1. orthorhombic ZrHfN in #65: DFT-r2SCAN E_f -1.36 eV/atom
2. orthorhombic indium oxide iodide (InOI) in #59: vdW-DF3-opt2 E_f -1.14 eV/atom